r2SCAN+rVV10 run on acetylacetone (enol) adsorbed on bare Al(111), coverage 0.91 per nm², intact finished: adsorbate-induced work function change = -0.45 eV
r2SCAN+rVV10 run on ZrCp(NMe2)3 adsorbed on bare Ti(0001), not dissociated, surface concentration 0.84E14 cm-2 (remark: the slab's magnetism is unchecked; the slab's magnetism is probably much exaggerated; at best metastable, as a reacted form is lower in r2SCAN+rVV10) finished: adsorbate-induced work function change = -0.93 eV, absolute value of the Hirshfeld magnetic moment on the adsorbate = 0.31 μB